crystal  space group  case  functional  remark  result
hexagonal BN  -  interstitial Ru atom (Ru_{i})  r²SCAN+rVV10  the spin is unsure; a lower state may be missing  μ_Ru in the PAW sphere at defect charge state q = 0 1.72 μB; μ_Ru in the PAW sphere at defect charge state q = -1 0.87 μB
O2Zr  Pca21  interstitial Ru atom (Ru_{i})  r2SCAN  the spin is unsure; a lower state may be missing; this charge state isn't settled  μ_Ru in the PAW sphere at defect charge state q = +5 1.86 μB; μ_Ru in the PAW sphere at defect charge state q = +4 1.37 μB; μ_Ru in the PAW sphere at defect charge state q = +3 0.75 μB